DFT results

We ran r²SCAN on the calcium palladium germanide CaPdGe₃ in #223 and found that its E_form is -0.44 eV atom⁻¹.
We ran r²SCAN on the tin silicide SnSi₇ in #215 and found that its E_form is 0.08 eV atom⁻¹.
We ran r²SCAN on the nickel copper silicide Ni₇Cu₄Si in #47 and found that its E_form is -0.11 eV atom⁻¹.
When the Sc-Ni-Pt compound Sc₃NiPt₂ in #164 is calculated with r²SCAN, the E_form is -1.04 eV atom⁻¹.
When Li4MgGa2SnO8 in C2/m is calculated with r²SCAN, the E_form is -2.21 eV atom⁻¹.
We ran r2SCAN+rVV10 on the lithium mercury tin fluoride Li₂HgSn₂F₁₂ in #35 and found that its E_form is -2.64 eV atom⁻¹.
When K₄(SO₄)Te in #26 is calculated with HSE06, the E_form is -1.69 eV atom⁻¹.
When Cd₅OS₄ in #119 is calculated with HSE06, the E_form is -0.79 eV atom⁻¹.
We ran r2SCAN+U on CsLi₃Ni₁₀Te₂O₁₈ in #12 and found that its E_form is -1.41 eV atom⁻¹.
When GdCu₈Cd₃GaGe₃Te₄Se₁₂ in #8 is calculated with r2SCANh, the E_form is -0.52 eV atom⁻¹.
We ran r²SCAN on the Mg-Ir compound Mg₃₅Ir in #187 and found that its E_form is -0.03 eV atom⁻¹.
We ran r2SCAN+rVV10 on the cadmium zinc oxide CdZn₃O₄ in #121 and found that its E_form is -1.53 eV atom⁻¹.